DFT results

bare W(110), As atom (bonded to 3 H, and to W of the surface) of intact adsorbed AsH3, coverage 0.88 per nm² by r²SCAN ΔSCF on r²SCAN+rVV10 geometries (remark: not checked against measurements; at best metastable, as a reacted form is lower) -> core-level As 3d5/2 binding-energy shift (relative to As bonded to 3 H in gaseous AsH3, after adding the adsorbate-free surface's work function) -1.60 eV, initial-state part of the As 3d5/2 shift (relative to As bonded to 3 H in gaseous AsH3, after adding the adsorbate-free surface's work function) 1.68 eV, final-state (screening) part of the As 3d5/2 shift (relative to As bonded to 3 H in gaseous AsH3, after adding the adsorbate-free surface's work function) -3.28 eV
pristine InAs(110), surface As atom (bonded to 3 In, and to Zn of the adsorbate; 0.3 Å below the adsorbate-free surface's top heavy atom) beside the adsorbed product of the step ZnEt2 → ZnEt* + Et*, surface coverage 0.64 nm⁻² by r²SCAN ΔSCF on r²SCAN+rVV10 geometries (remark: its lab check passed, but had no case like this; the product may have lower forms) -> core-level As 3d5/2 binding-energy shift (relative to the substrate's own line) 0.13 eV, initial-state part of the As 3d5/2 shift (relative to the substrate's own line) -0.07 eV, final-state (screening) part of the As 3d5/2 shift (relative to the substrate's own line) 0.20 eV
bare Cu(111), As atom (bonded to 3 N, and to Cu of the surface) of intact adsorbed As(NMe2)3, coverage 1.14 per nm² by PBEsol ΔSCF on r²SCAN+rVV10 geometries (remark: not checked against measurements) -> core-level As 3d5/2 binding-energy shift (relative to As bonded to 3 N in gaseous As(NMe2)3, after adding the adsorbate-free surface's work function) -0.06 eV
bare GaAs(110), surface As atom (bonded to 3 Ga, and to Ti of the adsorbate; 0.2 Å below the adsorbate-free surface's top heavy atom) beside intact adsorbed Ti(NMe2)4, coverage 0.74 per nm² by PBEsol ΔSCF on r²SCAN+rVV10 geometries (remark: its lab check passed, but had no case like this) -> core-level As 3d5/2 binding-energy shift (relative to the substrate's own line) -0.44 eV